Simulation summary

With r²SCAN+rVV10, we obtain for an MFM capacitor of tetragonal (P4mm) PbZr0.5Ti0.5O3 (001) with its Ir-terminated IrAl(001) top and bottom electrodes shorted (16 cation planes thick, ending in (Zr,Ti)O2 below and PbO above, ordered alloy, CsCl-type IrAl strained to fit the film, abrupt single-domain model, polarized toward the top interface, planes counted from the interface that the polarization points away from) (remark: not checked against measurements; the electrode is strained by up to 5.7%) an average Bader charge of the cations in cation plane 7 of 2.45 e, an average Bader charge of the cations in cation plane 8 of 1.40 e, an average Bader charge of the cations in cation plane 9 of 2.45 e, an average Bader charge of the cations in cation plane 10 of 1.40 e, an average Bader charge of the cations in cation plane 11 of 2.45 e and an average Bader charge of the cations in cation plane 12 of 1.40 e.

With r²SCAN+rVV10, we obtain for a shorted capacitor of polar (Pca21) Hf0.5Zr0.5O2 (001) between Mo(110) electrodes (8 cation planes thick, ordered alloy, bcc Mo strained to fit the film, abrupt single-domain model, polarization counted from cubic fluorite, with Al in place of the metal of the electrode's first plane at its top interface, polarized toward the top interface, planes counted from the interface that the polarization points away from) (remark: not checked against measurements) an average Bader charge of the cations in cation plane 7 of 2.66 e and an average Bader charge of the cations in cation plane 8 of 2.24 e.

Calculations on an MFM capacitor of tetragonal (P4mm) PbZr0.5Ti0.5O3 (001) with its Co-terminated CoAl(001) top and bottom electrodes shorted (16 cation planes thick, ending in (Zr,Ti)O2 below and PbO above, ordered alloy, CsCl-type CoAl strained to fit the film, abrupt single-domain model, polarized toward the top interface, planes counted from the interface that the polarization points away from) with r²SCAN+rVV10 (remark: not checked against measurements) yield an average Bader charge of the cations in cation plane 7 of 2.46 e, an average Bader charge of the cations in cation plane 8 of 1.40 e, an average Bader charge of the cations in cation plane 9 of 2.46 e, an average Bader charge of the cations in cation plane 10 of 1.40 e, an average Bader charge of the cations in cation plane 11 of 2.46 e and an average Bader charge of the cations in cation plane 12 of 1.40 e.